Computed values

With r2SCAN+U, we obtain for cubic In2Mn2O7 in No. 227 a shear modulus G of 110 GPa and an E of 282 GPa.
Calculations on Co2Al in P4/mmm with r2SCAN yield a shear modulus G of 110.5 GPa and an E of 276 GPa.
With r2SCAN+U, we obtain for monoclinic BaO17V10 in No. 15 a shear modulus G of 90 GPa and an E of 230 GPa.
Calculations on monoclinic Br2ClSc in No. 12 with r2SCAN+rVV10 yield a shear modulus G of 9 GPa and an E of 22 GPa.
Calculations on tetragonal Cr2V3 in No. 139 with r2SCAN yield a shear modulus G of 58 GPa and an E of 156 GPa.
With r2SCAN, we obtain for orthorhombic Hf3S4 in No. 65 a shear modulus G of 54 GPa and an E of 140 GPa.
Calculations on rhombohedral magnesium nitride chloride (Mg2NCl) in No. 166 with r2SCAN yield a shear modulus G of 55 GPa and an E of 136 GPa.
Calculations on T2-B2SiV5 with r2SCAN yield a shear modulus G of 187 GPa and an E of 445 GPa.
Calculations on orthorhombic AgAlMg2Se4 in No. 31 with r2SCAN+rVV10 yield a shear modulus G of 17 GPa and an E of 46 GPa.
Calculations on orthorhombic Ge2Sc7Te2 in No. 44 with PBEsol yield a shear modulus G of 42 GPa and an E of 108 GPa.
Calculations on MgCr2S4 in Fd-3m with r2SCAN+rVV10 yield a shear modulus G of 35 GPa and an E of 93 GPa.
Calculations on cubic AlBaO6SbSr in No. 216 with r2SCAN yield a shear modulus G of 111 GPa and an E of 274 GPa.
With r2SCAN+rVV10, we obtain for triclinic ordered TeBrCl in No. 1 a shear modulus G of 8 GPa and an E of 20 GPa.
Calculations on orthorhombic Ba10Cu15Gd3O35Y2 in No. 47 with r2SCAN yield a shear modulus G of 65 GPa and an E of 167 GPa.
With r2SCAN+U+rVV10, we obtain for monoclinic Ca2O8V3 in No. 12 a shear modulus G of 58 GPa and an E of 152 GPa.
Calculations on Ti3IrO in Cmcm with r2SCAN yield a shear modulus G of 95 GPa and an E of 248 GPa.
With r2SCAN+rVV10, we obtain for hexagonal BaIn2P2 in No. 194 a shear modulus G of 35 GPa and an E of 86.7 GPa.
With r2SCAN, we obtain for orthorhombic Co7Ge in No. 25 a shear modulus G of 84 GPa and an E of 222 GPa.
Calculations on trigonal BaO6SiTe in No. 149 with r2SCAN yield a shear modulus G of 56 GPa and an E of 145 GPa.
Calculations on hexagonal CoEr2Re3 in No. 194 with r2SCAN yield a shear modulus G of 61 GPa and an E of 164 GPa.
With r2SCAN, we obtain for Fe2Si in P-3m1 a shear modulus G of 149 GPa and an E of 371 GPa.
Calculations on ErPdGa2 in Cmcm with r2SCAN yield a shear modulus G of 57 GPa and an E of 145 GPa.
Calculations on Li3Al(BO3)2 in P-1 with r2SCAN yield a shear modulus G of 43 GPa and an E of 108 GPa.
With r2SCAN, we obtain for hexagonal Be2Mn in No. 194 a shear modulus G of 154 GPa and an E of 309 GPa.